Computed values

Task: estimate the HSE result for TlCa2AcSe4 [P2/m].
Answer: calculated direct band gap 1.93 eV, calculated band gap including spin-orbit coupling 1.24 eV and calculated lowest direct bandgap including spin-orbit interaction 1.93 eV

Q: What does HSE give for Cs2NaTi3F12 [R-3m, No. 166]?
A: The calculated direct band gap is 3.19 eV.

Q: What does r²SCAN+U+rVV10 give for Mn3Sb5O9I3 [P-1, No. 2]?
A: The calculated direct band gap is 2.61 eV and the calculated band gap including spin-orbit coupling is 2.49 eV.

Task: estimate the HSE result for Fr2KMn2F7 [I4/mmm, No. 139].
Answer: calculated direct band gap 4.73 eV and calculated band gap including spin-orbit coupling 4.70 eV

Q: What does HSE give for KPaVO4 [Imma, No. 74]?
A: The calculated direct band gap is 2.67 eV and the calculated band gap including spin-orbit coupling is 2.57 eV.

Q: What does HSE give for BaSrSi4O4N4 [P1, No. 1]?
A: The calculated direct band gap is 5.78 eV and the calculated band gap including spin-orbit coupling is 5.78 eV.

Q: What does r²SCAN+U give for K2LiMnO4 [C2/m, No. 12]?
A: The calculated direct band gap is 2.23 eV.

Task: estimate the HSE result for Pm6US12 [R-3] (remark: 4f levels left out).
Answer: calculated direct band gap 2.04 eV, calculated band gap including spin-orbit coupling 1.84 eV and calculated lowest direct bandgap including spin-orbit interaction 1.86 eV